According to DFT (PBEsol), Ni₂PtZr₅ (space group P-4m2, #115) (remark: doubtful: the cell and its end members may not have kept one structure) has a ΔE_mix vs. P-4m2 Zr₅Pt₃ and P-4m2 Zr₅Ni₃ of -0.650 meV/atom.